r²SCAN run on antiperovskite La3SnN(100) surface finished: E_surf = 0.81 J m-2